DFT results

Be4SO3 (Amm2, orthorhombic) by HLE16 -> electron effective mass 0.56 m_e
Pb2CdSnTe4 (lead cadmium tin telluride) (R3m, rhombohedral) by r2SCAN -> electron effective mass 0.17 m_e